First-principles data

* monoclinic Ba15SrTi24O64 (Cm): r²SCAN cell volume per atom 14 Å^3/atom
* orthorhombic Er2CoGe6 (Amm2): r2SCAN+rVV10 E_form -0.5 eV per atom
* Ca3EuO4 (P4/mmm): GGA-PBEsol Hubbard-I promotion energy of an f electron into empty conduction states 0.8 eV
* Sr3HoRhO6 (R-3c): r²SCAN B_0 119 GPa
* orthorhombic Cu3VO6 (Cmc2_1), (010) face: r2SCAN+U (remark: may be polar) surface formation energy 0.7 J/m2
* ZrTi2Co (P4/mmm): r²SCAN E_form -0.1 eV per atom
* rhombohedral NdAlO3 (R-3c): r²SCAN (remark: 4f moments left out) net magnetic moment μ 0.0 μB/atom
* orthorhombic La3AlC3 (Pmma): r2SCAN+D4 cell volume per atom 22 Å^3/atom